DFT results

| Compound | Symmetry | Case | Method | Remark | Result |
|---|---|---|---|---|---|
| ruthenium (10-10) surface, bare before adsorption, with 26.2 × 10¹⁴ O atoms/cm² adsorbed | - | periodic surface cell, 0.92 nm² in area | rev-vdW-DF2//r2SCAN+rVV10 | a rebuilt layer, which a real surface needn't reach; r2SCAN+rVV10 missed its lab check on level shifts; r2SCAN+rVV10's magnetism here may be an artefact | φ 5.79 eV; ΔWF vs. unmodified surface 0.78 eV |
| N adlayer on the Mo(111) surface | - | slab area 1.2 × 10⁻¹⁴ cm² per cell | rev-vdW-DF2 | the surface itself rearranges; at best metastable in rev-vdW-DF2 | work function at an adsorbate density of 18.3 nm⁻² 6.50 eV; average QTAIM (Bader) charge per adsorbate at 18.3 nm⁻² -1.14 e |
| an adlayer of CN on Si-terminated NbSi2(10-12) | - | 1.53 nm² cell | rev-vdW-DF2 | the surface itself rearranges; lies above a mixture of thinner and denser layers in rev-vdW-DF2 | work function at an adsorbate density of 11.1 nm⁻² 7.28 eV; average QTAIM (Bader) charge per adsorbate at 11.1 nm⁻² -1.55 e |
| Ni on Rh(100) in pseudomorphic registry | - | 3 ML coverage | r2SCAN+rVV10 | - | E_vac − E_F 4.77 eV; d_min(first layer–Rh_sub) 2.56 Å; net atomic charge from Bader analysis, per first-layer atom 0.09 e; magnitude of the Hirshfeld spin moment per top-layer atom 0.85 Bohr magnetons; top-layer ε_d relative to E_F -1.59 eV |
| an adlayer of atomic F on Co/Si-terminated CoSi2(110) | - | 1.21 nm² cell | rev-vdW-DF2 | the surface itself rearranges; may be far too high, as forms that rebuild the surface were set aside | work function at an adsorbate density of 14.8 nm⁻² 6.56 eV; average QTAIM (Bader) charge per adsorbate at 14.8 nm⁻² -0.81 e; work function at an adsorbate density of 16.5 nm⁻² 6.66 eV; average QTAIM (Bader) charge per adsorbate at 16.5 nm⁻² -0.83 e; work function at an adsorbate density of 17.3 nm⁻² 7.21 eV; average QTAIM (Bader) charge per adsorbate at 17.3 nm⁻² -0.80 e |
| CoAl | Pm-3m | free-standing 0.45 nm diameter [100] nanowire, 4 atoms per repeat, as Al2Co2 | r2SCAN on rescaled PBEsol geometries | this method missed its lab check on elements' work functions | electron work function 4.17 eV |
| I adlayer on the Co(0001) surface | - | slab area 0.85 × 10⁻¹⁴ cm² per cell | rev-vdW-DF2 | - | work function at an adsorbate density of 4.7 nm⁻² 4.55 eV; average QTAIM (Bader) charge per adsorbate at 4.7 nm⁻² -0.25 e; work function at an adsorbate density of 5.9 nm⁻² 4.60 eV; average QTAIM (Bader) charge per adsorbate at 5.9 nm⁻² -0.25 e; work function at an adsorbate density of 7.1 nm⁻² 4.56 eV; average QTAIM (Bader) charge per adsorbate at 7.1 nm⁻² -0.24 e |
| an adlayer of AlF on W(110) | - | 1.14 nm² cell | rev-vdW-DF2 | - | work function at an adsorbate density of 14.1 nm⁻² 5.07 eV; average QTAIM (Bader) charge per adsorbate at 14.1 nm⁻² 0.68 e |
| aluminum (110) surface, bare before adsorption, with 6.7 × 10¹⁴ F atoms/cm² adsorbed | - | periodic surface cell, 0.90 nm² in area | r2SCAN+rVV10 | a rebuilt layer, which a real surface needn't reach; this method missed its lab check on level shifts | φ 5.11 eV; ΔWF vs. unmodified surface 0.93 eV |
| aluminum film strained to the in-plane lattice constant of bare TiN(100) | - | overlayer coverage Θ = 1 monolayer | r2SCAN+rVV10 | - | E_vac − E_F 3.85 eV; d_min(first layer–N_sub) 2.00 Å; net atomic charge from Bader analysis, per first-layer atom 0.40 e; magnitude of the Hirshfeld spin moment per top-layer atom 0.00 Bohr magnetons |
| bare WC(0001), ending in W | - | 0.88 nm² of surface per supercell | r2SCAN+rVV10 | - | E_vac − E_F 5.17 eV |
| IrAl | Pm-3m | freestanding [111]-oriented nanowire, 0.44 nm in diameter,, Al3Ir3 per period, 6 atoms in total | PBEsol on rescaled r2SCAN geometries | this method missed its lab check on elements' work functions | electron work function 4.80 eV |